Simulation summary

crystal	system	theory	remark	infrared intensity (per cell, field normal to the surface) [km/mol]
bare α-quartz SiO2(0001) with a siloxane-bridged termination	band of the antisymmetric Si-C stretch of CH3 bonded to Si (mixed with the rock of CH3 bonded to Si; one mode per cell) at the reacting site after the step SiMe3(NMe2) → SiMe3* + NMe2*, cell area 1.4 nm²	rev-vdW-DF2	not checked against measurements; the product may have lower forms	0.3